Computed values

According to r²SCAN on r²SCAN+rVV10 geometries, a C atom (in C4H11NSi; bonded to 3 H and C; 3.3 Å above the adsorbate-free surface's top heavy atom) of reacted SiH3(NEt2) (split into C4H11NSi (on O and Ru) and 2 × H (on Ru)) on (2×2)-O_hcp/Ru(0001) at θ_O = 0.25 (θ = 0.99 nm⁻²) (remark: other products may be lower; the hole is probably overscreened in this small cell) has a C Bader charge (core-hole state, incl. hole charge) of -1.12 e and a ΔN_Bader of the adsorbate (core-hole state minus ground state, overestimates charge transfer) of 0.48.
At the r²SCAN on r²SCAN+rVV10 geometries level, a C atom (bonded to 3 C and Ru) of intact adsorbed Ru(EtCp)2 on clean β-Si3N4(0001) surface (θ = 0.67 nm⁻²) (remark: the surface is metastable, as it has a lower form; partly dissociated, with a bond stretched by over 18%) shows a C Bader charge (ground state) of -0.04 e.
According to r²SCAN on r²SCAN+rVV10 geometries, a C atom (in a molecule with no bond to the surface; bonded to 3 H and C; one of 4 alike) of intact adsorbed Hf(NEtMe)4 on α-cristobalite SiO2(101) with 2.4 OSiMe3 and 2.4 OH per nm² (coverage 0.61 per nm²) (remark: one of several forms of this termination) has a C Bader charge (ground state) of 0.01 e, a C Bader charge (core-hole state, incl. hole charge) of -1.13 e, a ΔN_Bader of the adsorbate (core-hole state minus ground state, overestimates charge transfer) of 0.04 and a CLS_max − CLS_min for C 1s over like atoms (initial state) of 0.08 eV.
At the r²SCAN on r²SCAN+rVV10 geometries level, a C atom (in C6H14N; bonded to 3 H and C; one of 4 alike) of the adsorbed product of the step SiH3* → SiH2* + H* (earlier: SiH3(NiPr2) dissociates at its bond to NiPr2) on bare TiN(100) (coverage 0.86 per nm²) (remark: the product may have lower forms; the hole is probably overscreened in this small cell) shows a C Bader charge (core-hole state, incl. hole charge) of -1.08 e and a ΔN_Bader of the adsorbate (core-hole state minus ground state, overestimates charge transfer) of 0.47.
According to r²SCAN on r²SCAN+rVV10 geometries, a C atom (bonded to 3 H and N; C-N 1.47 Å; one of 3 alike) of intact adsorbed Zr(NEtMe)4 on hydroxylated monoclinic ZrO2 (-111) facet with 4.5 μ-OH groups per nm² (θ = 0.75 nm⁻²) (remark: a bond of the surface opens) has a C Bader charge (ground state) of 0.23 e, a C Bader charge (core-hole state, incl. hole charge) of -0.83 e, a ΔN_Bader of the adsorbate (core-hole state minus ground state, overestimates charge transfer) of 0.15 and a CLS_max − CLS_min for C 1s over like atoms (initial state) of 0.27 eV.
At the r2SCAN level, Mg on Si's site next to interstitial O in 4H-SiC (P63mc) (4H polytype, charge -2, on the Si site with 4 C at 1.88 to 1.89 Å and the C site with 4 Si at 1.88 to 1.90 Å, atom: C with 1 O at 1.42 Å, 2 Si at 1.76 Å and 1 Mg at 2.18 Å, 1.4 Å from the defect) shows a net Bader charge on C in the ground state of -1.46 e and a Bader charge difference Δq of C (defective minus pristine crystal) of 1.27 e.
According to r²SCAN on r²SCAN+rVV10 geometries, a C atom (bonded to 3 H and Si; one of 3 alike) of intact adsorbed SiMe3(NMe2) on pristine InP (110) facet (θ = 0.68 nm⁻²) has a C Bader charge (ground state) of -0.73 e, a C Bader charge (core-hole state, incl. hole charge) of -1.43 e, a ΔN_Bader of the adsorbate (core-hole state minus ground state, overestimates charge transfer) of 0.12 and a CLS_max − CLS_min for C 1s over like atoms (initial state) of 0.21 eV.
According to r²SCAN on r²SCAN+rVV10 geometries, a C atom (bonded to O and 2 C; one of 2 alike) of intact adsorbed acetylacetone (enol) on fluorinated (001) surface of monoclinic HfO2 with a bridging F coverage of 7.6 nm⁻² (θ = 0.95 nm⁻²) (remark: one of several forms of this termination; the surface is metastable, as it has a lower form) has a C Bader charge (ground state) of 0.57 e and a CLS_max − CLS_min for C 1s over like atoms (initial state) of 0.09 eV.
According to r²SCAN on r²SCAN+rVV10 geometries, a C atom (bonded to 3 H and C; one of 2 alike) of intact adsorbed iPrOH on wurtzite ZnO(10-10) face after fluorination to 11.9 F atoms per nm² (θ = 0.75 nm⁻²) (remark: the surface is metastable, as it has a lower form; a bond of the surface opens) has a C Bader charge (ground state) of 0.04 e, a C Bader charge (core-hole state, incl. hole charge) of -1.12 e, a ΔN_Bader of the adsorbate (core-hole state minus ground state, overestimates charge transfer) of 0.08 and a CLS_max − CLS_min for C 1s over like atoms (initial state) of 0.27 eV.